First-principles data

* Ag(100)|NiO|NiO|NiO: r2SCAN work function 3.81 eV, ordering energy 132 meV, film stress 5.28 N/m, separation work 0.981 J/m²
* Ag(100)|MgO|NiO at −0.5% strain: PBE+U work function 3.70 eV, ordering energy 63.2 meV, film stress -0.591 N/m, separation work 0.335 J/m²
* Pd(100)|MgO|NiO|MgO at −0.6% strain: PBE work function 3.42 eV, ordering energy 135 meV, film stress -23.0 N/m, separation work 1.03 J/m²
* Mo(100)|CaO|MnO at +1% strain: r2SCAN work function 3.13 eV, ordering energy 22.1 meV, film stress -2.21 N/m, separation work 1.93 J/m²
* strained MgO/NiO/MgO/Pt(100) (ε = +2%): PBE+U work function 3.47 eV, ordering energy 83.4 meV, film stress -10.2 N/m, separation work 0.760 J/m²
* Au(100)/MgO/NiO/MgO heterostructure under 2% compressive strain: PBE+U work function 3.69 eV, ordering energy 84.1 meV, film stress -7.75 N/m, separation work 0.324 J/m²